HSE06 hybrid DFT gives Ni₂CuAl₃ (space group P3̄m1, No. 164) (with the lattice vectors of Pd₂CuAl₃) a wavenumber of the lowest-lying optical phonon at the Brillouin zone centre (negative if imaginary) of 70.90 cm-1.
HSE06+D3(BJ) predicts that CuF3 (space group C2/m) (-1.6% biaxial strain in the (001) plane) has a volume per atom of 12.0 Å^3/atom.
DFT (PBEsol) predicts that HfVN₂ (space group P6̄, No. 174) (remark: without LO-TO splitting) has a maximum zone-center phonon frequency (no LO-TO splitting) of 655 cm-1.
DFT (PBEsol) predicts that BaAl₂Se₂Te₂ (space group Cccm, No. 66) (uniaxial strain ε = +1% along [100]) (remark: without LO-TO splitting) has a maximum zone-center phonon frequency (no LO-TO splitting) of 389 cm-1.
DFT-LDA gives Zr₆RuIn₂ (space group P6̄2m, No. 189) a DOS near EF (about ±0.2 eV) of 1.218 states/eV per atom.
DFT (PBEsol) predicts that Sc₂Ni₂Te (space group P6̄m2, No. 187) has a volume per atom of 18.8 Å^3/atom.
HSE06 hybrid DFT predicts that CaRuCu₂ (space group R3m, No. 160) has a DOS near EF (about ±0.2 eV) of 0.404 states/eV per atom and a mean magnitude of the group velocity on the Fermi surface of 4.283 10⁵ m/s.
HSE06 hybrid DFT gives Ga2Al2P3Sb (space group C2) (at 3 GPa) a lattice constant a of 12.43 Å, a b-axis lattice constant of 5.574 Å, a lattice constant c of 5.574 Å, a mass density of 3.925 g/cm^3, an average nearest-neighbor distance ⟨dNN⟩ of 2.377 Å and a minimum first-shell distance around Sb of 2.564 Å.
DFT (PBEsol) predicts that Nb2PbC (space group P63/mmc) has a wavenumber of the lowest-lying optical phonon at the Brillouin zone centre (negative if imaginary) of 51.18 cm-1.
HSE06 hybrid DFT gives Hg₄S₃Se (space group I4/mmm, No. 139) a formation energy from the elements of -0.03 eV per atom.
TASK predicts that SrAs₂Sc₂O₇ (space group R32, No. 155) has a directional harmonic mean hole mass ⟨1/mh*⟩⁻¹ of 2.199 m0.
LC-ωPBE predicts that ZnCdH₂O₂F₂ (space group Pm, No. 6) has a computed Eg^dir of 9.813 eV.